First-principles data

γ′-Cu3Al(001)/hexagonal CdS(10-10) interface by r²SCAN+rVV10 → shortest distance across the interface 2.32 Å, dipole potential step across the interface -0.0328 eV
Fm-3m CoSi2(111) on R-3m Sb2Te3(0001) by r²SCAN+rVV10 → shortest distance across the interface 2.66 Å, dipole potential step across the interface 0.804 eV